DFT results

When a Si dangling bond back-bonded to three O atoms near the SiO2/Si(110) interface (4.3 Å from interface 2 on the amorphous SiO2 side) is calculated with HSE06 hybrid DFT (remark: one site in one model; one charge is only metastable; this method missed its lab check), the defect level (0/-1) above E_V of silicon is 2.01 eV.

When an O vacancy near the interface of HfO2 on SiO2 on Si(001) (lower Si(001) face, interface 4 with a-SiO2, site 2.2 Å into the SiO2, bonded to 2 Si) is calculated with HISS (remark: one site in one model; one charge is only metastable; the same calculation in HSE06 missed its lab check), the defect level (+1/0) above E_V of silicon is -0.15 eV.

When H_i close to the Si(001)–Si4O5N2 boundary (d = 5.5 Å into Si from interface 1, 2-fold Si coordination for q = +1, 1-fold for q = -1) is calculated with HSE06 hybrid DFT (remark: one site in one model; its depth differs with its charge; this method missed its lab check), the defect level (+1/-1) above E_V of silicon is 0.83 eV, the trap level depth E_c − E_t for the +1/-1 transition, relative to E_c of silicon is 0.29 eV, the (+1/-1) charge transition level above the a-Si4O5N2 VBM is 3.34 eV and the trap level (+1/-1) below E_C of a-Si4O5N2 is 2.66 eV.

When an O vacancy near the interface of Hf0.5Zr0.5O2 on SiO2 on Si(001) (0.9 Å into the amorphous Hf0.5Zr0.5O2 from interface 3, the second interface of SiO2 with Hf0.5Zr0.5O2, at a site bonded to 1 Si + 2 Zr) is calculated with HSE06 hybrid DFT (remark: one site in one model; the glass itself may hold the carrier; includes a wider rearrangement of the stack; not converged with the cell's size; a lower structure may be missing; this method missed its lab check), the defect level (+2/0) above E_V of silicon is 0.69 eV, the trap level depth E_c − E_t for the +2/0 transition, relative to E_c of silicon is 0.43 eV, the (+2/0) charge transition level above the a-Hf0.5Zr0.5O2 VBM is 3.97 eV, the trap level (+2/0) below E_C of a-Hf0.5Zr0.5O2 is 1.34 eV, the (+2/0) charge transition level above the a-SiO2 VBM is 4.55 eV and the trap level (+2/0) below E_C of a-SiO2 is 2.92 eV.

We ran TASK on an N vacancy near the interface of Si2N2O on Si(001) (4.6 Å into the amorphous Si2N2O from interface 2, at a site bonded to 3 Si) (remark: one site in one model; a metastable level in HSE06; the same calculation in HSE06 missed its lab check) and found that its defect level (0/-1) above E_V of silicon is 0.79 eV.

When interstitial H near the interface of ZrO2/SiO2 on Si(001) (1.0 Å into the Si from interface 1, the upper (001) face of Si against SiO2, bonded to 2 Si at charge +1, bonded to 1 Zr at charge -1) is calculated with TASK (remark: one site in one model; a metastable level in HSE06; a lower state of another sort isn't counted; the same calculation in HSE06 missed its lab check), the defect level (+1/0) above E_V of silicon is 0.95 eV.

When a Si dangling bond (backed by three Si) with N in place of the Si near the interface of HfO2 on Si(001) (0.7 Å into the Si from interface 2, the lower (001) face of Si against HfO2) is calculated with r2SCAN meta-GGA (remark: one site in one model; one charge is only metastable; its depth differs with its charge; the same calculation in HSE06 missed its lab check), the defect level (0/-1) above E_V of silicon is 1.24 eV and the defect level (0/-2) above E_V of silicon is 0.92 eV.

We ran HSE06 hybrid DFT on a V_O–H complex near the Si(001)/Al2O3 interface (0.2 Å into the amorphous Al2O3 from interface 1, the upper (001) face of Si against Al2O3) (remark: one site in one model; its depth differs with its charge; this method missed its lab check) and found that its defect level (+1/-1) above E_V of silicon is 0.87 eV.

When a Si vacancy near the Si3N4/Si(001) interface (Si side of interface 1, d = 3.8 Å) is calculated with r2SCAN meta-GGA (remark: one site in one model; one charge is only metastable; the defect moves or rebonds away from this site; includes a wider rearrangement of the stack; the same calculation in HSE06 missed its lab check), the defect level (+2/0) above E_V of silicon is -0.05 eV and the defect level (+1/0) above E_V of silicon is -0.07 eV.